With PBE, we obtain for Fe5CoPd2Ni2 [P2/m] a mean density of states in a window of roughly ±0.4 eV centred on EF of 0.850 states/eV per atom, a spin polarization around the Fermi energy of -59.34 % and a maximum site-projected spin moment of 2.839 μB.
Calculations on TiMo [Cmmm] with PBE yield an atomic volume of 16.0 Å^3/atom.